| crystal | symmetry | system | functional | remark | result |
|---|---|---|---|---|---|
| alpha-MoSi2 | I4/mmm | B on Si's site | PBEsol | not checked against measurements | change in formation energy at a hydrostatic volume change of -1.5% -120 meV; change in formation energy at a hydrostatic volume change of +1.5% 114 meV; change in formation energy at -2% biaxial strain in the (001) plane -358 meV; change in formation energy at +2% biaxial strain in the (001) plane 320 meV; change in formation energy at -1% strain under uniaxial stress along [100] -66 meV; change in formation energy at +1% strain under uniaxial stress along [100] 59 meV |
| alpha-quartz silica | P3221, #154 | hydrogen interstitial defect paired with a nitrogen atom occupying an oxygen lattice site, minimum-energy configuration at every charge state | r2SCAN | not checked against measurements | relaxation volume (charge +1, Fermi level at the valence band top) 1.9 Å³; relaxation volume (charge +1, Fermi level at the conduction band bottom) 16.8 Å³ |
| ZrSiO4 | I41/amd | Sc on Zr's site | HSE06 | - | distance from the Sc atom to its nearest neighbour, O (charge +1) 2.03 Å; displacement of the Sc atom from the lattice site (charge +1) 0.25 Å; distance from the Sc atom to its nearest neighbour, O (charge -1) 2.15 Å; displacement of the Sc atom from the lattice site (charge -1) 0.00 Å |
| ScNi2Ga | Fm-3m, #225 | - | r2SCAN | not checked against measurements | Fermi surface area summed over both spins 35.1 Å⁻²; mean Fermi velocity 5.16 ×10⁵ m/s; density of states at the Fermi level 0.577 states/(eV atom) |
| NbReSi | P-62m, #189 | relaxed using the r2SCAN functional | HSE06 + Boltzmann transport with a constant relaxation time | the same calculation in r2SCAN missed its lab check on Hall coefficients for a constant mean free path; so anisotropic that a polycrystal's value can lie far from the mean | ordinary weak-field Hall coefficient at 295 K (negative if electron-like) (field along a) -4.79 ×10⁻¹⁰ m³/C; ordinary weak-field Hall coefficient at 295 K (negative if electron-like) (field along c) -9.82 ×10⁻¹⁰ m³/C; ordinary weak-field Hall coefficient at 295 K (negative if electron-like) (averaged over directions) -6.47 ×10⁻¹⁰ m³/C |
| silicon dangling bond with two Si neighbors and one O neighbor, near the interface of a HfO2/SiO2 bilayer on Si(001) | - | 0.5 Å into the Si from interface 4, the lower (001) face of Si against SiO2, total charge -1, reaction: Si-H + H in a bond of the channel → bare Si + H2 | HISS | one path at one site in one model; the bonds that change differ from those named; the same calculation in HSE06 missed its lab check | energy of the initial state relative to the neutral dangling bond alone, H2 in the gas and an electron at the conduction edge of Si -0.87 eV; energy of the transition state relative to the neutral dangling bond alone, H2 in the gas and an electron at the conduction edge of Si 0.91 eV |
| β-Si3N4 | P63/m | C on N's site, 2c (on the threefold axis) N site, neutral, 1 unpaired electron, 1e20 defects/cm³ | HSE06 (partly with r2SCAN force constants) + T-matrix and Boltzmann transport | the same calculation in r2SCAN missed its lab check; leaves out scattering by the defect's spin or reorientation; this method makes the pure crystal's conductivity far too high | mean phonon-defect scattering rate from the mass change alone (2 THz) 0.00063 ns⁻¹; mean phonon-defect scattering rate from the mass change alone (3 THz) 0.0043 ns⁻¹; mean phonon-defect scattering rate from the mass change alone (4 THz) 0.0088 ns⁻¹; mean phonon-defect scattering rate from the mass change alone (6 THz) 0.065 ns⁻¹; mean phonon-defect scattering rate from the mass change alone (8 THz) 0.35 ns⁻¹; mean phonon-defect scattering rate from the mass change alone (12 THz) 2.9 ns⁻¹ |
| gaseous RuH3⁻ | - | singlet, anion of: ruthenium trihydride | ωB97X-D3(BJ) | a ground state's spin is unsure | Hirshfeld charge on the Ru atom -0.32 e; Hirshfeld charge on each H atom -0.23 e |
| fluorine substituting for oxygen in amorphous indium gallium zinc oxide (In:Ga:Zn = 1:1:4) | - | at an O position whose bonds to Zn were 1.99, 2.03, 2.04 and 2.09 Å long before the defect was created | HSE06 (relaxed in HSE06) | a learned potential made the glass; not checked against measurements; one site in one model | transition level below conduction band (+1/-1) -0.68 eV |
| 4H-silicon carbide | P63mc, #186 | carbon-site vacancy paired with a phosphorus atom occupying a carbon lattice site, 4H polytype, charge 0, spin 1/2, on the hexagonal site of C and the quasi-cubic site of C, about Cs symmetry, nucleus: Si with 3 C at 1.90 to 1.92 Å, with the most spin, mean of 2 alike | PBEsol on HSE06 geometries | this charge is never the stable one | net spin on the atom (in its Voronoi cell) 0.206 electrons |
| amorphous phase of InGaZnO4 (270 K/ps quench) | - | O atom (bonded to 2 Ga and 1 Zn; 2.39 Å from the defect) at interstitial H (charge -1; as H on metal; nearest metals Ga at 1.8 Å, Zn at 1.8 Å, Zn at 2.0 Å, Ga at 2.7 Å and In at 3.5 Å) | r2SCAN | not checked against measurements; a learned potential made the glass; usually not the lowest form at this charge; without the cell's charged background, about 0.2 eV higher per unit of positive charge; with the core hole its sign may differ | initial-state O 1s binding-energy shift (relative to its element's mean in the defect-free film) -0.16 eV; initial-state O 1s binding-energy shift (relative to the same atom without the defect) -0.34 eV |
| Ti (titanium) | P63/mmc, #194 | Os_Ti at an edge ⟨a⟩ dislocation with a prismatic glide plane, 1/3⟨11-20⟩(1-100) slip system, line direction ξ = [0001], 1 defect per 9.2 Å of line length | PBEsol | - | distance from Os to its nearest atom (at the core) 2.49 Å; Löwdin charge of Os (at the core) -0.08 e; distance of its best site from the core's centre 3.9 Å; excess Voronoi volume of its best site in the clean core -1.6 % |
| a free-standing (10-10) film of 12 cation layers cut from α (corundum, R-3c) Al2O3 | - | indexed on a 4.8 × 4.8 × 13.0 Å cell, with 6 HF taken up on each face per 62 Å² cell | r2SCAN+rVV10 | not checked against measurements | mean bond length of H2O bound to 1 cation (at the surface) 1.87 Å; mean Bader charge of H2O bound to 1 cation (at the surface) 0.00 e |
| the reactant complex of the gas-phase reaction MoF6 + Si(NH2)(OSiH3)3 → Mo(NH2)F5 + SiF(OSiH3)3 | - | singlet; second reactant: a molecular model of an amino group on oxide; surface modeled: silicon oxynitride | ωB97X-D3(BJ) | - | Si-F distance (bond that the reaction forms) 2.77 Å; Si-F Mayer bond order (bond that the reaction forms) 0.03 |
| the gas-phase ligand exchange Ni(tmeda)Cl2 + AlH3 → NiH(tmeda)Cl + AlH2Cl | - | tmeda: tetramethylethylenediamine | ωB97X-D3(BJ) | a ground state's spin is unsure | reaction entropy at 298 K and 1 bar 23.0 J/(mol K); zero-point contribution to the reaction enthalpy 2.0 kJ/mol |
| atomic iridium on the Ir(111) surface precovered with iodine at 5.8 atoms/nm² | - | simulation cell of 1.03 nm² in the surface plane | RPBE//rev-vdW-DF2 | the same calculation in rev-vdW-DF2 missed its lab check on clean surfaces | formation energy (against Ir(s)) 0.68 eV; change in adsorption energy from the clean surface (positive if weaker) -1.04 eV |